formula  symmetry  method  average of the 5 shortest interatomic distances from the Cd site [Å]
In2CdTe2  P21/m  DFT-PBEsol  2.907
Cd₂Ge₃O₈  C2/m  DFT-r2SCAN  2.303